* Sc4Te2Se (space group R-3m), biaxial ε∥ = -3%, (0001) plane: DFT-PBE electronic density of states near the Fermi level (within about 0.2 eV) 0.916 states/eV per atom
* Au5Sn (space group R32): DFT (LDA) electronic density of states near the Fermi level (within about 0.2 eV) 0.266 states/eV per atom